DFT results

## Pt5CdP (platinum cadmium phosphide) in P4/mmm, aluminum on the cadmium site (Al(Cd)), 1/4 substitution
r²SCAN+D3(BJ)-ATM results
density of states within about 0.4 eV of the Fermi energy: 0.350 states/eV per atom

## ZnPd7As2Te2 in I4/mmm, neutral palladium vacancy (V(Pd)) (6-fold site), 24-atom supercell
r²SCAN results
density of states within about 0.4 eV of the Fermi energy: 0.469 states/eV per atom

## Zr2TiPd2Ni2As4 in Pm
GGA-PBEsol results
cell volume per atom: 16.2 Å3/atom

## intermetallic Ag3In in C2/m
PBEsol+D3(BJ) results
density of states within about 0.4 eV of the Fermi energy: 0.311 states/eV per atom

## CaRuFeSi2 in I-4m2, Mo substituting for Fe, 1 in 5
GGA-PBEsol results
density of states within about 0.4 eV of the Fermi energy: 0.777 states/eV per atom

## intermetallic NbMo7 in R-3m, neutral niobium on the molybdenum site (Nb(Mo)) (site 1 of 3), in the niobium-rich limit, using a cell of 32 atoms
PET-OMAD-S (machine-learned potential) results
defect formation enthalpy ΔH_f: -0.24 eV

## CuBiTe3 in Cmc21
GGA-PBEsol results
cell volume per atom: 31.3 Å3/atom

## LaScP (lanthanum scandium phosphide) in I4/mmm
HSE results
density of states within about 0.4 eV of the Fermi energy: 0.844 states/eV per atom
Voigt–Reuss–Hill shear modulus: 41.89 GPa
VRH Young's modulus: 106.6 GPa
elastic stiffness coefficient c11: 133.0 GPa
elastic stiffness coefficient c12: 58.25 GPa
elastic stiffness coefficient c13: 46.23 GPa